Computed values

Crystal & Space group & Case & Functional & Remark & Result \\
\hline
amorphous Ga$_{2}$O$_{3}$ (a-Ga$_{2}$O$_{3}$) & - & metal atom (of those within 4 Å) whose 1s level changes most at interstitial H (charge +1) & HSE06 ΔSCF on r2SCAN geometries & not checked against measurements; a learned potential made the glass; some sites include a lasting rearrangement of the glass & 1σ spread of the Ga 2p core-level binding-energy shift over 31 sites where that atom is Ga 0.32 eV \\
4H-CSi & - & complex formed by a Ge dopant on a Si site and the C vacancy, on the hexagonal site of Si and the quasi-cubic site of C, net spin 0 μB at charge 0 and 1 μB at charge -1, in a metastable form at charge -1 & HSE06 & - & (0/−) acceptor level above the valence band 2.68 eV; (0/−) acceptor level below the conduction band 0.46 eV \\
pristine monoclinic HfO$_{2}$($\bar{1}$11) & - & F atom (in F3S; bonded to S, and to Hf of the surface; F-S 1.86 Å, F-surface Hf 2.26 Å) of reacted SF4 (split into F3S (on Hf and O) and F (on Hf)), coverage 0.76 per nm² & r2SCAN on r2SCAN+rVV10 geometries & other products may be lower & ground-state q$_{Bader}$(F) -0.66 e; final-state partial charge on F from Bader analysis, including the charge of the core hole 0.01 e; number of electrons gained by the adsorbate on core-hole formation from Bader analysis, which overestimates the charge transfer 0.26 \\
amorphous SiO2 with 4.1 F per nm² & - & etch step (*O)SiF3 + CF3(g) → *O• + SiF3(CF3)(g) (CF3• breaking the last Si-O back bond, from the Si side; once the site has reacted with 2 HF), at a site where one Si atom starts bonded to F at 1.56, F at 1.57, F at 1.57, O at 1.60 Å, 1.45 nm² cell & RPBE//r2SCAN+rVV10 & not checked against measurements; one patch of a glass that a learned potential made; one site of one small amorphous model; the surface is metastable, as it has a lower form & ΔE$_{ads}$ before reaction (negative if bound) 0.38 eV; reaction energy from the separated reactants to the separated products, at the best site found 1.90 eV \\
C-type O$_{3}$Y$_{2}$ & - & Hf dopant on an Y site, charge 0, spin 1/2, on the Y site with 6 O at a mean 2.28 Å, about C1 symmetry, nucleus: O with 4 Y at 2.22 to 2.29 Å, 2.24 Å from the atom with the most spin & HSE06 & - & Fermi contact hyperfine coupling a$_{iso}$ of ¹⁷O -15.3 MHz; A$_{dip}$(¹⁷O) (A∥ = A$_{iso}$ + 2A_dip) -3.57 MHz; nuclear quadrupole coupling constant of ¹⁷O -0.85 MHz; η 0.85; net spin within the atom's Voronoi cell 0.066 electrons; net s-electron spin within the atom's projector augmented-wave sphere 0.002 electrons \\
boron in place of carbon close to where SiO$_{2}$ meets the polar surfaces of the 4H polytype of SiC & - & 1.3 Å into the 4H-SiC from interface 1, the Si face, (0001), of 4H-SiC against SiO2, at a site bonded to 4 Si & HSE06 & one site in one model; this method missed its lab check & ε$_{vert}$(0 → -1) − E$_{VBM}$ of 4H-SiC 1.21 eV; structural relaxation energy after vertical charging, q = 0 to q = -1 0.54 eV; ε$_{vert}$(-1 → 0) − E$_{VBM}$ of 4H-SiC 0.24 eV; structural relaxation energy after vertical charging, q = -1 to q = 0 0.43 eV; ΔQ (0/-1) 1.2 amu^½ Å \\
zinc oxide (ZnO) & - & As interstitial defect, charge +3 & r²SCAN & its structure depends on the supercell's size & As self-force constant along the softest principal axis 20.3 eV/Å²; As self-force constant in the principal direction of intermediate stiffness 22.7 eV/Å²; on-site force constant of As along the stiffest direction 28.6 eV/Å² \\
the aqueous cleavage of the Si-O bond of Si(OH)3-OTi(OH)3 (a cluster model of a silicate of Ti) by water & - & 3 further explicit waters, in pure water, associative path & ωB97M-V/SMD//B3LYP-D4 & this method missed its lab check; the metal has fewer neighbors than in many solids, so may react far more easily than its film; the metal may hold too few waters; forms with a further bridge, which can be much lower, were left out & ΔG‡ component at 25 °C from the electronic energy in vacuum 64.7 kJ mol⁻¹; contribution of implicit solvation to the free energy of activation at 25 °C -17.0 kJ mol⁻¹; zero-point component ΔE$_{ZPE}$ of the Gibbs activation energy at 25 °C 6.4 kJ mol⁻¹; finite-temperature enthalpy correction to the Gibbs free energy barrier (without ZPVE) at 25 °C -4.7 kJ mol⁻¹; entropy correction (-TΔS) to the Gibbs activation energy at 25 °C 12.5 kJ mol⁻¹ \\
a-GaZnO (Ga:Zn = 1:5) & - & O atom (neighbours Zn at 1.87 Å (which has 4 O), Zn at 1.92 Å (5 O), Zn at 1.92 Å (4 O), Zn at 2.08 Å (5 O)), defect-free, quenched sample 4, 1 eV broadening, energy scale calibrated to ZnO's measured peak & r2SCAN with a full core hole & such values missed their lab check; a learned potential made the glass & O K-edge absorption threshold (taken at a cross-section of 0.25 Mb) 532.36 eV; O K-edge XAS centroid (528–548 eV) 538.93 eV; energy position of peak 1 of 3 in the O K-edge X-ray absorption near-edge structure 535.0 eV; O K-edge XAS peak position (peak 2 of 3) 541.2 eV; energy of the 3rd of 3 absorption maxima at the oxygen K edge 544.0 eV \\
aluminum nitride (AlN) & - & Pd dopant on an Al site, charge -3 & HSE06 & from a small supercell, whose images affect the defect strongly; rough, as an atom is too loosely held to be harmonic & Pd self-force constant along the softest principal axis 2.8 eV/Å²; Pd self-force constant in the principal direction of intermediate stiffness 4.1 eV/Å²; on-site force constant of Pd along the stiffest direction 9.8 eV/Å² \\
the reaction AlHI2* → AlI2* + H* on Al-terminated D023-ZrAl3(110) & - & - & r2SCAN+rVV10//rev-vdW-DF2 & this method puts whole depositions too far uphill & reaction energy relative to isolated adsorbed species, without coadsorbate interactions 0.19 eV \\
an intermediate of the gas-phase ligand exchange TiH3I + BH3 → TiH4 + BH2I & - & singlet, with both the old and the new bonds & r2SCAN-D4//ωB97X-D3(BJ) & not checked against measurements & H$_{rel}$ (298 K, separated reactants as zero) -104.9 kJ mol⁻¹ \\
solid CaMg(hmds)4 & - & molecular crystal, space group P-1, 2 formula units per primitive cell, an ordered model of a disordered crystal & rev-vdW-DF2 & - & mean Mg–N bond distance 2.076 Å; mean Ca–N bond distance 2.421 Å; mean bridged Ca-Mg distance 3.205 Å; min. intermol. H-H dist. 2.15 Å; closest intermolecular C···H contact 2.89 Å; closest intermolecular Si···H contact 3.44 Å \\
CaF2 & Fm-3m & La on Ca's site, net spin 1 μB at charge 0 and 0 μB at charge -1, in a metastable form at charge 0 & HISS & a lower electronic state was found; such values missed their lab check & PL FWHM (0 K, hole capture, initial charge -1) 0.57 eV \\
SiHCH3* dissociation to SiCH3* and H* on NiSi(010) with mixed Ni/Si termination (indexed with b < a < c) & - & - & optB88-vdW//rev-vdW-DF2 & not checked against measurements & reaction energy relative to isolated adsorbed species, without coadsorbate interactions -0.17 eV \\
bare TiO$_{2}$ anatase (101) surface & - & surface Ti atom (bonded to 5 O and H, and to C of the adsorbate; 0.7 Å below the adsorbate-free surface's top heavy atom) beside intact adsorbed AlEt3, coverage 0.86 per nm² & r2SCAN ΔSCF on r2SCAN+rVV10 geometries & its lab check passed, but had no case like this; its calibration, in a metal, may not carry over; at best metastable, as a reacted form is lower; less sure, as electrons probably drifted into a level that the hole pulls down; less sure for a transition metal in a compound & Ti 2p3/2 core ionization energy (relative to the vacuum level of the surface with no adsorbate, calibrated using one experimental peak) 463.07 eV \\